Simulation summary

formula; space group; system; method; result
Al (aluminium); -; (0001)-cut slab, slab thickness of about 12 Å; revPBE; electron work function 3.99 eV
sudburyite (palladium monoantimonide); -; (112̄0)-oriented surface, d_slab = 4.1 Å; SevenNet-0 (machine-learned potential); specific surface energy 0.52 J/m2
Al₄Cu₃ (100) surface; C2/m, No. 12; d_slab = 8.7 Å; r²SCAN; electron work function 4.39 eV
ordered SbSn₁.₇₅Ge₀.₂₅; P2, No. 3; -; PBEsol; "crystallographic density Dx 7.226 g/cc; mean distance to the closest neighbouring atom 2.994 Å; lattice parameter along the a axis 3.136 Å; lattice parameter b 24.86 Å; unit-cell edge length c 4.383 Å; conventional unit cell angle β 110.8 degrees"